Simulation summary

| crystal | space group | functional | states at the Fermi level [per eV per atom] |
|---|---|---|---|
| Sc2MgTiC | P4/mmm | r²SCAN | 0.57 |
| LaSc3Al4 | Pmma | r²SCAN | 0.58 |
| ordered YRh2Ga1.5Al0.5 | P-4m2 | r²SCAN | 0.46 |
| CaPd2Ga | P63/mmc | r²SCAN | 0.39 |
| La2Pd4CuP3 | P-4m2 | r²SCAN | 0.36 |
| Ti6Co2N | P21/c | r²SCAN | 0.74 |
| Y2In3Ga2 | Cmmm | r²SCAN | 0.50 |
| PaReAl2 | P21/m | r²SCAN | 0.61 |